With r²SCAN+rVV10 with HSE06 band edges, we obtain for the point defect F$_\text{Te}$ in InTe (indium monotelluride) (R3m) (3a site at x = 0, y = 0, z = 0.49, growth conditions giving the lowest defect formation energy) a formation energy with Fermi level in mid gap of 1.13 eV.
With r²SCAN with HSE06 band edges, we obtain for the point defect Vac$_\text{O}$ in high-temperature monoclinic bismuth phosphate (Wyckoff position 4f (0.17, 0.58, 0.21)) (remark: further charges may be stable) a transition level above valence band (+2/0) of 2.71 eV and a transition level below conduction band (+2/0) of 2.58 eV.
With r²SCAN with HSE06 band edges, we obtain for LiGaSi$_2$O$_6$ clinopyroxene (C2/c) (remark: only lower bounds; The perfect crystal gains by a distortion that a defect or a carrier set off in another calculation, so it is probably unstable at 0 K, and these numbers are for the undistorted form) a p type limit above valence band of 1.58 eV and a n type limit below conduction band of 1.57 eV.
With r2SCAN meta-GGA, we obtain for tetragonal lanthanum oxyfluoride (P4/nmm) a nearest neighbours (La–O) of 2.39 Å and a nearest neighbours (La–F) of 2.63 Å.